Simulation summary

According to PET-OMat-S (machine-learned potential), RuCoCu2Al2 (space group Fmm2) (remark: doubtful: it relaxed to a cell whose proportions differ from the given one's by over 8%) has an E_f of 0.00 eV/atom.
According to HSE06, monoclinic SrPbSCl2 (space group P2/m, #10) has a calculated smallest valence-to-conduction band gap at the same k-point of 2.996 eV and a directionally averaged hole effective mass (harmonic mean) of 1.617 m_0.
At the PBEsol level, trigonal TaWSi2C4 (space group P3m1, #156) shows a DOS within ~0.2 eV of E_F of 0.306 states/eV per atom.
At the r2SCAN level, monoclinic VRe (space group P21/m, #11) shows a D_calc of 14.15 g/cm^3, a mean nearest-neighbour (NN) spacing of 2.562 Å, a unit-cell edge length a of 2.653 Å, a b of 4.284 Å, a cell parameter along the c axis of 4.984 Å and an angle between the a and c axes of the conventional cell of 100.7 °.
At the MS-B86bl level, MnCo2Pb (space group Fm-3m) shows a DOS within ~0.2 eV of E_F of 0.564 states/eV per atom, an average v_F of 4.195 10⁵ m/s, a spin polarisation of the electronic states near the Fermi level of 4.78 % and a largest local spin magnetic moment μ_spin of 3.498 μB.
At the HSE06+BSE level, scheelite-type CaMoO4 shows a ground-state direct-exciton binding energy of 1.442 eV, a lowest optically allowed excitonic transition energy of 3.944 eV and a RI at 589 nm (incl. excitons) of 2.079. As measured, CaMoO4 (I41/a) has a refractive index of 1.974 (powellite, tetragonal, at 589 nm).
At the HSE06 level, hexagonal Sn4C2TeSe (space group P-6m2, #187) (under 9 GPa pressure) shows a volume per atom of 18.3 Å³ per atom.
At the r2SCAN+D4 level, monoclinic C6H3Cl2NO2 (space group P21/m, #11) (under 2 GPa pressure) (remark: doubtful) shows a directionally averaged hole effective mass (harmonic mean) of 3.662 m_0.
At the PBEsol level, MnFePd3Ni3 (space group C2/m) shows a total magnetic moment per atom of 1.21 Bohr magnetons per atom.
At the BEEF-vdW level, tetragonal Ta5CuAl4 (space group P4/mmm, #123) shows an E_f of -0.16 eV/atom.
At the PET-OMat-S (machine-learned potential) level, CrRu8 (space group I4/mmm) shows a G_VRH of 141.7 GPa, an aggregate Young's modulus Y (VRH) of 362.2 GPa, an elastic stiffness c11 of 503.1 GPa, an elastic stiffness c12 of 95.85 GPa, an elastic stiffness c13 of 216.6 GPa and an elastic stiffness c33 of 385.5 GPa.
At the PBEsol level, hexagonal Nb6FeBi2 (space group P-62m, #189) ((11-20)-plane biaxial strain: -1.5%) shows a DOS within ~0.2 eV of E_F of 0.759 states/eV per atom, an energy difference ΔE with respect to the unstrained lattice of 4.868 meV/atom and an average of the two in-plane principal stresses (tension taken as positive) of -2.983 GPa.
According to MACE-MPA-0+D3(BJ) (machine-learned potential), AlPSSe3 (space group P1) has a frequency of the lowest Γ-point optical mode (negative values denote imaginary frequencies) of 62.21 cm⁻¹.
According to r2SCAN+D3(BJ), Hf2ZrSe4Te2 (space group Cm) has a mean bond length between the Zr site and its 6 nearest neighbours of 2.759 Å.
At the rMS-RPBEl level, monoclinic AuCl3 (space group P21/c, #14) (+2.25% biaxial strain in (001), no Poisson relaxation) shows a calculated E_g of 1.56 eV.
At the r2SCAN level, trigonal LaSnSbO6 (space group P312, #149) shows a volume per atom of 14.3 Å³ per atom.